Computed values

formula & space group & functional & remark & mixing energy relative to Ru and Pt in the P63/mmc structure [meV per atom] \\
\hline
Ru3Pt & Imm2 & DFT (r2SCAN) & doubtful: it includes the strain energy of another functional's geometry & 48.56 \\